Calculated properties

Q: What does HSE06 give for a N atom occupying an O lattice site in ferroelectric orthorhombic HfO2 (charge 0, spin 1/2, on the O site with 3 Hf at a mean 2.10 Å, about C1 symmetry, nucleus: Hf with 1 N at 2.10 Å and 6 O at 2.11 to 2.24 Å, 2.1 Å from the atom with the most spin) (remark: the electron may be partly the host's own; the isotropic part lacks core polarization)?
A: The hafnium-177 hyperfine interaction tensor eigenvalue closest to zero is -23.9 MHz, the intermediate-magnitude principal value of the ¹⁷⁷Hf hyperfine tensor is -25.6 MHz and the ¹⁷⁷Hf HFC principal value Aii (greatest in magnitude) is -26.3 MHz.